DFT results

CuAgCd₂Ga₂Se₆ (P1, #1) by LDA (remark: doubtful: it includes the strain energy of another functional's geometry) => alloy formation enthalpy from the Cm parent compounds AgCdGaSe₃ and CuCdGaSe₃ 3.389 meV per atom